{"formula": "AlAs", "sg": "F-43m", "case": "O on As's site at the As core of the 90° Shockley partial, Burgers vector 1/6⟨112⟩, line along ⟨110⟩, glide plane (111), core structure: glide set, with the double-period reconstruction, one defect per 16.1 Å of line", "xc": "HSE06 on r2SCAN geometries", "remark": "the same calculation in r2SCAN missed its lab check in Si; includes the potential of a charged line, which depends on the cell", "binding energy to the dislocation (positive if they attract, Fermi level at mid-gap, charge -1 at the core and +1 in the bulk) [eV]": 2.43, "binding energy to the dislocation (positive if they attract, charge -1) [eV]": 3.21}
{"formula": "SiC", "sg": "F-43m, no. 216", "case": "B_Si at the perfect screw dislocation, Burgers vector 1/2⟨110⟩, line along ⟨110⟩, core structure: glide set, reconstructed with a double period, one defect per 12.3 Å of line", "xc": "HSE06 on r2SCAN geometries", "remark": "the same calculation in r2SCAN missed its lab check in Si", "binding energy to the dislocation (positive if they attract, Fermi level 0.49 eV above the valence band) [eV]": 2.89, "binding energy to the dislocation (positive if they attract, Fermi level 2.23 eV above the valence band) [eV]": 0.38}
{"formula": "GaP", "sg": "F-43m, no. 216", "case": "Si substituting for P at the P core of a 30° Shockley partial, Burgers vector 1/6⟨112⟩, line along ⟨110⟩, glide plane (111), core structure: glide set, with its core atoms paired along the line, one defect per 15.4 Å of line", "xc": "r2SCAN", "remark": "this method missed its lab check in Si; includes the potential of a charged line, which depends on the cell", "binding energy to the dislocation (positive if they attract, Fermi level 0.29 eV above the valence band) [eV]": 0.83, "binding energy to the dislocation (positive if they attract, Fermi level 1 eV above the valence band) [eV]": 0.83}
{"formula": "Ge", "sg": "Fd-3m, no. 227", "case": "Ti_Ge at the perfect screw dislocation, Burgers vector 1/2⟨110⟩, line along ⟨110⟩, core structure: glide set, reconstructed with a double period, one defect per 16.1 Å of line", "xc": "r2SCAN", "remark": "this method missed its lab check in Si; the clean core has a lower form, which was corrected for", "binding energy to the dislocation (positive if they attract, Fermi level 0.05 eV above the valence band) [eV]": 1.10, "binding energy to the dislocation (positive if they attract, Fermi level 0.15 eV above the valence band) [eV]": 1.13}
{"formula": "GaSb", "sg": "F-43m, no. 216", "case": "O substituting for Sb at the Sb core of a 90° Shockley partial, Burgers vector 1/6⟨112⟩, line along ⟨110⟩, glide plane (111), core structure: glide set, with the double-period reconstruction, one defect per 17.3 Å of line", "xc": "HSE06 on r2SCAN geometries", "remark": "the same calculation in r2SCAN missed its lab check in Si; includes the potential of a charged line, which depends on the cell; an electronic state is unsure", "binding energy to the dislocation (positive if they attract, charge -1) [eV]": 1.94}
{"formula": "C", "sg": "Fd-3m, no. 227", "case": "germanium replacing carbon at the Shockley partial of 90° character, Burgers vector 1/6⟨112⟩, line along ⟨110⟩, glide plane (111), core structure: glide set, with the double-period reconstruction, one defect per 10.1 Å of line", "xc": "dielectric-dependent r2SCAN hybrid on r2SCAN geometries", "remark": "the same calculation in r2SCAN missed its lab check in Si", "binding energy to the dislocation (positive if they attract, charge 0) [eV]": 3.25}
{"formula": "Si", "sg": "Fd-3m, no. 227", "case": "Ag_Si at the extrinsic Frank partial, Burgers vector 1/3⟨111⟩, line along ⟨110⟩, fault plane (111), core structure: 5/7 ring, with every atom fourfold, one defect per 15.4 Å of line", "xc": "HSE06 on r2SCAN geometries", "remark": "the same calculation in r2SCAN missed its lab check", "binding energy to the dislocation (positive if they attract, Fermi level at mid-gap, charge -1 at the core and 0 in the bulk) [eV]": 2.40, "binding energy to the dislocation (positive if they attract, charge -1) [eV]": 2.61}
{"formula": "GaAs", "sg": "F-43m, no. 216", "case": "Fe substituting for Ga at the As core of the Lomer edge dislocation, Burgers vector 1/2⟨110⟩, line along ⟨110⟩, glide plane (001), core structure: 5/7 ring, one defect per 16.0 Å of line", "xc": "r2SCAN", "remark": "this method missed its lab check in Si; may be much too strong, as the cell's other dislocations add to the shear; includes the potential of a charged line, which depends on the cell; the crystal between the cell's cores is strongly sheared", "binding energy to the dislocation (positive if they attract, Fermi level 0.24 eV above the valence band) [eV]": 0.53, "binding energy to the dislocation (positive if they attract, Fermi level 0.37 eV above the valence band) [eV]": 0.66}
{"formula": "AlN", "sg": "P63mc", "case": "Y on Al's site at the threading screw (c-type) dislocation, Burgers vector [0001], line along [0001], lowest core structure found, one defect per 10.0 Å of line", "xc": "HSE06 on r2SCAN geometries", "remark": "the same calculation in r2SCAN missed its lab check in Si", "binding energy to the dislocation (positive if they attract, charge 0) [eV]": 4.06}
{"formula": "InP", "sg": "F-43m, no. 216", "case": "Ge substituting for In at the In core of a 30° Shockley partial, Burgers vector 1/6⟨112⟩, line along ⟨110⟩, glide plane (111), core structure: glide set, with its core atoms paired along the line, one defect per 16.7 Å of line", "xc": "r2SCAN", "remark": "this method missed its lab check in Si; includes the potential of a charged line, which depends on the cell", "binding energy to the dislocation (positive if they attract, Fermi level 0.56 eV above the valence band) [eV]": 0.93, "binding energy to the dislocation (positive if they attract, Fermi level 1.01 eV above the valence band) [eV]": 0.93}
{"formula": "AlSb", "sg": "F-43m, no. 216", "case": "Sb on Al's site at the Sb core of the 30° Shockley partial, Burgers vector 1/6⟨112⟩, line along ⟨110⟩, glide plane (111), core structure: glide set, with its core atoms paired along the line, one defect per 17.5 Å of line", "xc": "HSE06 on r2SCAN geometries", "remark": "the same calculation in r2SCAN missed its lab check in Si; includes the potential of a charged line, which depends on the cell", "binding energy to the dislocation (positive if they attract, Fermi level 0.14 eV above the valence band) [eV]": -0.09, "binding energy to the dislocation (positive if they attract, Fermi level 1.01 eV above the valence band) [eV]": 1.09}
{"formula": "ZnSe", "sg": "F-43m, no. 216", "case": "As_Se at the Zn core of the 30° Shockley partial dislocation, Burgers vector 1/6⟨112⟩, line along ⟨110⟩, glide plane (111), core structure: glide set, unreconstructed, one defect per 16.0 Å of line", "xc": "HSE06 on r2SCAN geometries", "remark": "the same calculation in r2SCAN missed its lab check in Si; includes the potential of a charged line, which depends on the cell", "binding energy to the dislocation (positive if they attract, Fermi level 0.62 eV above the valence band) [eV]": 0.72, "binding energy to the dislocation (positive if they attract, Fermi level 2 eV above the valence band) [eV]": 0.72}
{"formula": "BAs", "sg": "F-43m, no. 216", "case": "Fe_B at the As core of the 30° Shockley partial dislocation, Burgers vector 1/6⟨112⟩, line along ⟨110⟩, glide plane (111), core structure: glide set, with its core atoms paired along the line, one defect per 13.5 Å of line", "xc": "HSE06 on r2SCAN geometries", "remark": "the same calculation in r2SCAN missed its lab check in Si; the core shifts or is rebuilt, so it depends on the defects' spacing; includes the potential of a charged line, which depends on the cell", "binding energy to the dislocation (positive if they attract, Fermi level at mid-gap, charge -2 at the core and -1 in the bulk) [eV]": 1.39, "binding energy to the dislocation (positive if they attract, charge -1) [eV]": 1.31, "binding energy to the dislocation (positive if they attract, charge -2) [eV]": 2.43}
{"formula": "Ni", "sg": "Fm-3m, no. 225", "case": "Rh solute substituting for Ni at the edge dislocation with Burgers vector 1/2⟨110⟩, 1/2⟨110⟩(111) slip system, dislocation line along ⟨112⟩, one defect every 8.7 Å along the dislocation", "xc": "RPBE", "remark": "the same calculation in r2SCAN missed its lab check", "binding energy to the dislocation (positive if they attract) [eV]": 0.19}
{"formula": "Mo", "sg": "Im-3m", "case": "Re on Mo's site at the ⟨100⟩ edge dislocation, Burgers vector ⟨100⟩, line along ⟨011⟩, glide plane (011), one defect per 8.9 Å of line", "xc": "PBEsol", "remark": "the same calculation in r2SCAN missed its lab check in other metals", "binding energy to the dislocation (positive if they attract) [eV]": 0.46}
{"formula": "GaN", "sg": "P63mc, no. 186", "case": "germanium on the gallium sublattice at a threading edge dislocation with b = 1/3⟨11-20⟩, Burgers vector 1/3⟨11-20⟩, line along [0001], glide plane (1-100), core structure: 8 ring, one defect per 10.4 Å of line", "xc": "HSE06 on r2SCAN geometries", "remark": "the same calculation in r2SCAN missed its lab check in Si; the clean core has a lower form, which was corrected for", "binding energy to the dislocation (positive if they attract, charge +1) [eV]": 0.53}